DFT results

Within r2SCAN, EuIr<sub>2</sub>Si<sub>2</sub> (P4/nmm, no. 129) is found to have a compression modulus of 166 GPa.

YHf<sub>4</sub>TaGa<sub>4</sub> (P4/m, no. 83) was studied in r2SCAN, where its compression modulus equals 119 GPa.

Li<sub>2</sub>ThHg (Fm-3m, no. 225) was studied in r2SCAN, where its compression modulus equals 57 GPa.

Within r2SCAN, Co<sub>6</sub>Ga<sub>5</sub>Ge<sub>2</sub> (R-3m, no. 166) is found to have a compression modulus of 175 GPa.